Simulation summary

monoclinic HfO2 (P21/c), Si on Hf's site next to Ti on Hf's site, charge 0, C1 symmetry, local vibrational mode: the 2nd highest of 2, mainly a stretch of O-Si
functional: RPBE at r2SCAN's lattice
remark: its lab check passed, but had no case like this; may lie within the host's longitudinal optical band
wave number within the harmonic approximation: 827 cm^-1

β-Si3N4(0001) with 6.0 NH2 and 6.0 NH per nm², band of the N-H stretch of weakly hydrogen-bonded NH bonded to two Si (one mode per cell) at the reacting site before the step N-MoF5* + NH3 → N-MoF4(NH2)* + HF (earlier: MoF6 binds at N-H and loses F as HF; one surface proton had also moved), 1.5 nm² cell
functional: rev-vdW-DF2
remark: such values missed their lab check in r2SCAN+rVV10
wave number (harmonic): 3223 cm^-1

quartz (silica) (P3221), complex formed by an arsenic dopant on a silicon site and a boron dopant on a silicon site, charge 0, C1 symmetry, local vibrational mode: the highest of 3, in a phonon gap
functional: RPBE at r2SCAN's lattice
remark: its lab check passed, but had no case like this; the structure may be metastable in r2SCAN
wave number within the harmonic approximation: 919 cm^-1

otherwise H-covered Si(110), band of the antisymmetric Ge-H stretch of GeH3 bonded to Si (one mode per cell) at the reacting site after the step GeH4(g) → GeH3* + H* (at two bonded surface atoms (bare Si and bare Si)), 1.3 nm² cell
functional: rev-vdW-DF2
remark: the product may have lower forms
wave number (harmonic): 2051 cm^-1

otherwise H-covered Ge(110), band of the Ge-H stretch of GeH bonded to three Ge (2 modes per cell) at the reacting site before the step H2S(g) → SH* + H* (at two bonded surface atoms (bare Ge and bare Ge)), 1.4 nm² cell
functional: rev-vdW-DF2
intensity-weighted band center in the harmonic approximation: 1937 cm^-1

4H-silicon carbide, complex formed by the nitrogen interstitial and the nitrogen interstitial, 4H polytype, charge -2, Cs symmetry, local vibrational mode: the 2nd highest of 6 found about its light atoms, mainly a stretch of C-N
functional: PBEsol at r2SCAN's lattice
remark: further local modes may be missing
wave number within the harmonic approximation: 1146 cm^-1

bare AlN(10-10), band of the rock of CH3 bonded to Si (the 3rd highest in wavenumber of 3 such; one mode per cell) at the reacting site after the step SiMe3(NMe2) → SiMe3* + NMe2*, computational cell 0.9 nm² in area
functional: GGA-PBEsol
remark: the product may have lower forms
wave number (harmonic): 753 cm^-1

alpha-Al2O3 (R-3c), N on O's site next to interstitial H, charge 0, C1 symmetry, local vibrational mode: the highest of 3, mainly a stretch of N-H
functional: RPBE at r2SCAN's lattice
wave number within the harmonic approximation: 3301 cm^-1

rock salt magnesium oxide, complex formed by a boron dopant on a magnesium site and a boron dopant on a magnesium site, charge 0, C2 symmetry, local vibrational mode: the highest of 6, shared by the defect's B and B
functional: r²SCAN
remark: its lab check passed, but had no case like this; the structure may be metastable in r2SCAN
wave number within the harmonic approximation: 1344 cm^-1
harmonic vibrational wavenumber after ¹¹B → ¹⁰B substitution at both B sites of the defect: 1407 cm^-1

gaseous FCO⁺, singlet, cation of: fluoroformyl radical
functional: ωB97X-D3(BJ)
harmonic frequency 1 of 4 (lowest to highest): 594 cm^-1
harmonic frequency 2 of 4 (lowest to highest): 595 cm^-1
harmonic frequency 3 of 4 (lowest to highest): 1239 cm^-1
harmonic frequency 4 of 4 (lowest to highest): 2542 cm^-1